Computed values

| crystal | symmetry | method | result |
|---|---|---|---|
| Tl2SnTe5 | I4/mcm, No. 140 | r2SCAN+rVV10 | bulk modulus 27 GPa |
| Ca2Pt4Ge3Si | P-4m2 | DFT-r2SCAN | width of hyperbolic range 0.00 eV; mean interband ε2 from 800 to 2500 nm 40 |